DFT results

alpha-Al2O3, Cu_{i}–N_{O}, charge -1, spin 1/2, about C1 symmetry, nucleus: O with 4 Al at 1.87 to 1.99 Å, 1.91 Å from the atom with the most spin by HSE06 (remark: this charge is never the stable one) → integrated p spin density inside the atomic PAW sphere 0.008 electrons
monoclinic HfO2, vanadium-on-Hf substitution, charge +2, spin 1/2, about C1 symmetry, nucleus: O with 3 Hf at 2.14 to 2.20 Å and 1 O at 2.44 Å, with the most spin by HSE06 (remark: a lower, rearranged state exists) → integrated p spin density inside the atomic PAW sphere 0.627 electrons